Simulation summary

[PBE0-D3(BJ)//ωB97X-D3(BJ)] electron-induced fragmentation of gas-phase TaF into F⁺, a neutral tantalum atom and 2 outgoing electrons (remark: not checked against measurements; includes a large, rough spin-orbit shift; an atom's spin-orbit lowering may be too small): thermodynamic threshold (T = 0 K) = 23.31 eV
[B2GP-PLYP-D3(BJ)//ωB97X-D3(BJ)] gas-phase dissociative electron attachment e⁻ + GeMe(OMe)3 → Ge(OMe)3 + CH3⁻ (remark: not checked against measurements): thermodynamic threshold (T = 0 K) = 3.46 eV
[B2GP-PLYP-D3(BJ)//ωB97X-D3(BJ)] the gas-phase dissociative ionization e⁻ + RuCl2(CO) → RuCl(CO) + Cl⁺ + 2 e⁻ (remark: not checked against measurements; a ground state's spin is unsure): thermodynamic threshold (T = 0 K) = 16.23 eV
[PBE0-D3(BJ)//ωB97X-D3(BJ)] the gas-phase dissociative electron attachment e⁻ + SbClBr2 → SbClBr + Br⁻ (remark: not checked against measurements): thermodynamic threshold (T = 0 K) = -0.47 eV